First-principles data

P-3m1 hexagonal La2O3 (01-11) film, free-standing, 6 cation layers, 3 oxygen each replaced by 2 fluorine on each side per 55 Å² cell, 2×1 in-plane supercell, Miller indices from a 3.9×3.9×6.1 Å cell
functional: r2SCAN on r2SCAN+rVV10 geometries
remark: not checked against measurements
surface formation energy (mean of both faces, relative to the crystal and free HF and H2O at 0 K): -1.74 J/m²
energy relative to the bulk hexagonal (P-3m1) phase and free HF and H2O at 0 K: -495.6 meV per cation
oxygen-to-fluorine substitution energy of the bare film per O replaced by 2 F (reactant HF, byproduct H2O, negative if favorable): -2.838 eV
size of the vacuum-level shift from one face to the other: 0.00 eV